Computed values

According to r2SCAN, a neutral La vacancy in hexagonal LaCl3 in P63/m (24-atom cell) has an average outward displacement of the defect's nearest neighbors of 0.068 Å and a largest host-atom relaxation distance of 0.202 Å.
According to PBE, a neutral Pb monovacancy (next to 4 Ge) in GePb2 in I-4m2, No. 119 (simulation box of 30 atoms) has an average outward displacement of the defect's nearest neighbors of -0.935 Å and a largest host-atom relaxation distance of 0.935 Å.